First-principles data

Task: estimate the DFT-PBE result for Sr2VSbO6 (space group P4/mmm, tetragonal).
Answer: net moment 0.20 μB/atom

Q: What does PET-OMAD-S (machine-learned potential) give for NiWMo2 (space group Cmm2, orthorhombic) (under uniaxial strain of +1.6% in the [100] direction, other dimensions fixed)?
A: The energy relative to the unstrained cell is 4.300 meV/atom and the uniaxial stress, positive in tension is 5.997 GPa.

Q: What does DFT-PBE give for WGe2 (space group I4/mmm, tetragonal) (under biaxial strain of +1% in the (100) plane) (remark: without LO-TO splitting)?
A: The top optical phonon is 252 cm-1.

Task: estimate the DFT (r2SCAN) result for BaS2 (space group I4/mmm, tetragonal).
Answer: mean electron mass 0.51 m_e

Q: What does SevenNet-l3i5 (machine-learned potential) give for Ba3MgSi8 (space group Cmmm, orthorhombic)?
A: The lowest optical phonon at the zone centre (negative if imaginary) is -111.3 cm⁻¹.

Task: estimate the TPSS result for TeCrO6 (space group Pm).
Answer: calculated band gap 0.99 eV

Q: What does MACE-MPA-0 (machine-learned potential) give for NbWV2O8 (space group P2/m, monoclinic) (+0.75% [100] uniaxial strain) (remark: doubtful: it relaxed to a cell whose proportions differ from the given one's by over 8%)?
A: The energy relative to the unstrained cell is 0.219 meV/atom and the uniaxial stress, positive in tension is 0.807 GPa.

Q: What does DFT-PBEsol give for InCuO (space group Cmme, orthorhombic) (remark: doubtful: it relaxed to a cell whose proportions differ from the given one's by over 8%)?
A: The bulk modulus is 49 GPa.

Q: What does DFT-PBEsol give for SiVN2F2 (space group Pm, monoclinic)?
A: The volume is 13.1 Å³/atom.

Task: estimate the PET-OMAD-S (machine-learned potential) result for H-phase Ti2CS.
Answer: energy of formation -1.40 eV/atom

Task: estimate the DFT-PBEsol result for CoCu2 (space group C2/m, monoclinic).
Answer: density of states within about 0.2 eV of the Fermi level 0.982 states/eV per atom, spin polarisation near the Fermi level -67.08 % and largest spin moment on one atom 1.645 μB

Task: estimate the PET-OMat-S (machine-learned potential) result for TaW2Mo2 (space group Fmm2, orthorhombic) (+2.25% shear, axes [001] and [100]).
Answer: energy relative to the unstrained cell 2.608 meV/atom and shear stress 2.261 GPa

Task: estimate the rigid-ion Morse (force field) result for tetragonal ZrO2 (under 5 GPa pressure) (remark: doubtful: this method may have relaxed the cell to another structure than the given one).
Answer: lowest optical phonon at the zone centre (negative if imaginary) 457.4 cm⁻¹

Q: What does SevenNet-0 (machine-learned potential) give for Ga2Al2P3As (space group Cm, monoclinic)?
A: The energy of formation is -0.51 eV/atom.

Q: What does DFT-PBE give for InTe (space group Fm-3m) (-0.5% biaxial strain in the (001) plane)?
A: The density of states within about 0.2 eV of the Fermi level is 0.497 states/eV per atom, the energy relative to the unstrained cell is 0.356 meV/atom and the mean in-plane stress, positive in tension is -0.358 GPa.

Task: estimate the LDA+U result for Ba2TiSnO6 (space group Amm2).
Answer: mean electron mass 0.31 m_e

Task: estimate the PBE+D3(BJ) result for CdI2-type HfSe2 (under biaxial strain of -1.5% in the (0001) plane).
Answer: lattice constant a 3.659 Å, lattice constant c 6.112 Å, density 7.882 g/cm³, mean distance to the nearest neighbour 2.655 Å, shortest distance from Hf to its first shell of neighbours 2.655 Å and longest distance from Hf to its first shell of neighbours 2.655 Å
When unstrained HfSe2 (P-3m1) is measured, the density is 7.46 g/cm³. When unstrained HfSe2 (octahedral coordination, P-3m1) is measured, a = 3.748, c = 6.159 Å.

Q: What does rev-vdW-DF2 give for PbSiCSn (space group P3m1, trigonal)?
A: The density is 7.495 g/cm³, the mean distance to the nearest neighbour is 2.449 Å, the lattice constant a is 3.285 Å, the lattice constant c is 26.03 Å and the mean distance from the Pb site to its first shell of neighbours is 3.054 Å.

Q: What does DFT-PBEsol give for SnGe (space group F222) (-2.4% biaxial strain in the (100) plane)?
A: The lattice constant a is 3.111 Å, the lattice constant b is 7.434 Å, the lattice constant c is 22.96 Å, the density is 7.180 g/cm³, the mean distance to the nearest neighbour is 2.722 Å and the shortest distance from Sn to its first shell of neighbours is 2.776 Å.

Q: What does PET-OMat-S (machine-learned potential) give for ordered NbAs0.5P0.5 (space group Cm, monoclinic) (-1% [001] uniaxial strain)?
A: The energy relative to the unstrained cell is 1.008 meV/atom and the uniaxial stress, positive in tension is -1.923 GPa.

Q: What does optB86b-vdW give for CSi3 (space group R3m, rhombohedral) (under biaxial strain of -2.4% in the (0001) plane)?
A: The density of states within about 0.2 eV of the Fermi level is 0.218 states/eV per atom and the mean Fermi velocity is 7.743 10⁵ m/s.

Q: What does RPBE give for Ca2ZrTiO6 (space group P4mm, tetragonal) (remark: doubtful)?
A: The mean electron mass is 0.76 m_e.

Q: What does PBE+rVV10L give for HfTi (space group Cmmm)?
A: The density of states within about 0.2 eV of the Fermi level is 1.898 states/eV per atom.

Task: estimate the DFT (LDA) result for a sheet of VS2 (-0.75% uniaxial strain along a shortest lattice vector) (remark: doubtful).
Answer: work function 6.22 eV